DFT results

| crystal | symmetry | case | method | remark | result |
|---|---|---|---|---|---|
| surface reaction CH₂C(CH₂)CHO(ads) + O(ads) → CH₂C(CH₂)CO(ads) + OH(ads) on Ru(10-11) | - | - | harmonic transition-state theory on r²SCAN+rVV10//rev-vdW-DF2 | the same calculation in rev-vdW-DF2 missed its lab check on barriers | lg(k_f/s⁻¹) at 200 °C, site-normalised, unit coverages -3.2; lg(k_f/s⁻¹) at 300 °C, site-normalised, unit coverages -0.3; lg(k_f/s⁻¹) at 400 °C, site-normalised, unit coverages 1.7; log10 of the backward rate constant in site⁻¹ s⁻¹ at 300 °C and unit coverages 2.8 |
| the reaction SiHN(CH3)2* → N(CH3)2* + SiH* on Mo(321) | - | - | harmonic transition-state theory on optB88-vdW//rev-vdW-DF2 | the same calculation in rev-vdW-DF2 missed its lab check on barriers; further bonds break past the saddle | log10(k_f/s⁻¹) at 200 °C 10.8; log10(k_f/s⁻¹) at 300 °C 11.2; log10(k_f/s⁻¹) at 400 °C 11.5; log10 of the backward rate constant in site⁻¹ s⁻¹ at 300 °C and unit coverages 3.7 |
| monoclinic ZrO₂(-111) ALD starting surface with 4.5 bridging hydroxyls (OH) per nm² | - | reaction O-H* + O-Zr(NMe2)3* → (O)2Zr(NMe2)2* + HNMe2 (later ligand exchange; following O-H* + Zr(NMe2)4 → O-Zr(NMe2)3* + HNMe2; the grafted Zr is bonded to two O of the surface), 1.33 nm² slab cell | rev-vdW-DF2//r²SCAN+rVV10 | not checked against measurements | reaction energy to separated products at the most favorable site found 0.71 eV; ΔE_r to the adsorbed product state, prior to desorption 0.47 eV |
| cubic gallium(III) arsenide | F-43m, no. 216 | S substituting for As at the As-core Lomer edge dislocation, Burgers vector 1/2⟨110⟩, line along ⟨110⟩, glide plane (001), core structure: 5/7 ring, one defect per 16.0 Å of line | DFT-r2SCAN | the crystal between the cell's cores is strongly sheared | shortest interatomic distance from S in the bulk crystal (charge state +1) 2.49 Å; Löwdin atomic charge on S in the bulk (q = +1) -0.10 e |
| adsorbed Al atom on the Al termination of D0_22-ordered Al₃Nb(103) | - | lowest-energy termination, no surface reconstruction | DFT-PBEsol | the same calculation in r2SCAN missed its lab check on pure metals' adatoms; uses lower magnetic states in which it wasn't relaxed; this ideal face wouldn't be stable in equilibrium | migration energy along [010] 0.84 eV; barrier height for migration crosswise to [010] 0.94 eV |
| gaseous GeCl3(OPh) | - | name: trichloro(phenoxy)germane | PBE0-D3(BJ)//ωB97X-D3(BJ) | not checked against measurements | vertical ionization energy 8.94 eV; adiabatic ionisation potential (AIP) 8.27 eV; EA_v 0.49 eV; EA_adiab 1.87 eV; anion VDE 3.43 eV |
| N on O's site in amorphous In-Ga-Zn oxide (In:Ga:Zn = 4:2:3) | - | charge -1, as a nitride ion, with N bonded to Ga at 1.89 Å, Zn at 1.91 Å, Ga at 2.07 Å, In at 2.13 Å | DFT-r2SCAN | a learned potential made the glass | highest harmonic LVM wavenumber of the defect in a rigid host 704 cm⁻¹; net atomic charge of that N from Bader analysis -1.59 e |
| clean distorted cubic TaN(100) surface with an adsorbed Bi_6 cluster | - | most stable structure that is 3D or stands on the surface | DFT-PBEsol | a soft, vacancy-free slab, unlike the real crystal | minimum Bi-Bi interatomic distance in the cluster 3.01 Å; nearest-neighbor distance to a surface Ta atom 2.94 Å; cluster net charge from Bader analysis -0.59 e; net Hirshfeld spin moment of the cluster 0.0 μ_B; adhesion energy relative to the free cluster frozen in its supported geometry (positive = bound) 7.35 eV |
| gas-phase ion-pair formation e⁻ + CuCp(PH3) → CuCp⁻ + PH3⁺ + e⁻ | - | - | PBE0-D3(BJ)//ωB97X-D3(BJ) | not checked against measurements; a structure keeps a stray imaginary mode | 0 K thermochemical threshold energy 10.68 eV |
| the reaction Ti(NH)Cl2* → TiNCl2* + H* on N/Ti-terminated TiN(100) | - | - | rev-vdW-DF2 | this method missed its lab check | E_a from the adsorbed reactant 1.20 eV |
| diamond cubic silicon | - | defect pair of a substitutional In impurity and an interstitial Fe atom (In_Si–Feᵢ), charge 0, spin 3/2, about C2v symmetry, nucleus: Si with 4 Si at 2.34 to 2.36 Å, 4.57 Å from the atom with the most spin, mean of 4 alike | DFT-HSE06 | the isotropic part lacks core polarization | ²⁹Si A-tensor principal component of least magnitude -3.74 MHz; middle principal silicon-29 HFC value by magnitude -3.86 MHz; ²⁹Si HF tensor principal value A_ii (largest in magnitude) -5.27 MHz |
| the reaction SiC* → C* + Si* on Al-terminated γ-TiAl(110) | - | - | RPBE//rev-vdW-DF2 | not checked against measurements | reaction energy E_rxn, non-interacting separate adsorbates 0.57 eV |